Calculated properties

| crystal | symmetry | method | remark | result |
|---|---|---|---|---|
| LaGdCuO4 | Cmcm | DFT (PBEsol) | - | density of states within about 0.4 eV of the Fermi level 0.162 states/eV per atom; spin polarisation near the Fermi level 18.84 %; largest spin moment on one atom 6.764 μB |
| cubic K2SnBr6 | - | DFT (PBEsol) | doubtful | hole mass (harmonic mean over directions) 1.028 m_e |